At the r2SCAN with spin–orbit coupling + Boltzmann transport with a constant mean free path level, SrAu2In2 (No. 62) (r²SCAN geometry, b < a < c setting) (remark: not checked against measurements) shows an orbital contribution to the transverse MR ratio (3-axis avg., B·λ = 100 T·nm) of 7.1 %, an orbital contribution to the transverse MR ratio (3-axis avg., B·λ = 1000 T·nm) of 140 %, a longitudinal orbital magnetoresistance Δρ/ρ at Bℓ = 100 T nm, averaged over three axes of 2.2 % and a longitudinal orbital magnetoresistance Δρ/ρ at Bℓ = 1000 T nm, averaged over three axes of 28 %. According to r2SCAN+rVV10, fluorinated α-Al2O3(0001) (15.3 bridging F/nm²) after adsorption of 5.8 HF/nm² (lateral cell area of 1.37 nm²) (remark: a rebuilt layer, which a real surface needn't reach) has a mean Bader charge before modification of surface O bonded to 1 H of the added atoms of -1.72 e, a ⟨q_Bader⟩ after modification, surface O coordinated by 1 added H of -1.53 e, a mean interatomic distance, prior to modification, along the O–Al back bonds that stay intact, for surface O binding 1 added H of 1.920 angstrom and a mean bond distance from surface O carrying 1 added H to its back-bonded Al neighbors, intact bonds, after modification of 1.893 angstrom. At the r2SCAN+rVV10 level, a 2-atom Ta cluster on the bare, p(2×2)-reconstructed Si(100) surface with buckled dimers (remark: this method missed its lab check; reactions weren't searched for, so a lower one may exist) shows an energy of the configuration with broken surface bonds relative to the lowest-energy intact one of -1.13 eV. At the r2SCAN ΔSCF on r2SCAN+rVV10 geometries level, a surface O atom (bonded to 2 Si, and to Zr of the adsorbate; 1.5 Å below the adsorbate-free surface's top heavy atom; one of 2 alike) beside intact adsorbed ZrCl4 on amorphous SiO2 with a surface Si-CH3 density of 4.1 nm⁻² (θ = 0.69 nm⁻²) (remark: its lab check passed, but had no case like this; one small patch, and a learned potential made the glass; at best metastable, as a reacted form is lower) shows a BE(O 1s) relative to E_vac of the surface prior to adsorption (single-line experimental calibration) of 537.77 eV, an O 1s binding energy shift relative to the substrate peak of 0.43 eV, an initial-state O 1s chemical shift referenced to the substrate signal of 0.58 eV and a ΔBE_final(O 1s) vs. substrate peak of -0.15 eV. At the B2GP-PLYP-D3(BJ)//ωB97X-D3(BJ) level, gaseous MoBr(CO)2 (name: bromodicarbonylmolybdenum) (remark: not checked against measurements) shows a first VDE of the corresponding monoanion of 3.11 eV. At the LAK on r2SCAN geometries level, a Zn atom (neighbours O at 2.02, 2.10, 2.15 and 2.27 Å; H at 1.69 Å; nearest metal In at 3.01 Å; 1.69 Å from the defect) at an O vacancy holding two H (charge 0; as two H on metals; the missing O was bonded to 1 In and 3 Zn; nearest metals Zn at 1.8 Å, In at 2.1 Å, Zn at 2.1 Å, Zn at 2.6 Å and Zn at 3.5 Å) in amorphous 1:1:2 indium-gallium-zinc oxide (remark: such values missed their lab check; a learned potential made the glass) shows a zinc-67 quadrupolar coupling C_Q of -13.1 MHz and an electric field gradient asymmetry parameter of 0.21. At the rev-vdW-DF2 level, AlFI(ads) → AlF(ads) + I(ads) on Al-terminated Al3Ta(110) (remark: this method missed its lab check; the saddle has no imaginary mode on a rigid slab) shows an Ea from the adsorbed reactant of 0.60 eV. According to r2SCAN + T-matrix and Boltzmann transport, a substitutional Y impurity at the In site in cubic In2O3 (RTA solution at 300 K, 1×10²⁰ uncharged defects per cm³ on C2 indium positions) (remark: this method missed its lab check) has a ν at 50% cumulative κL of 1.6 THz and a MFP below which phonons contribute 50% of the lattice thermal conductivity of 130 nm.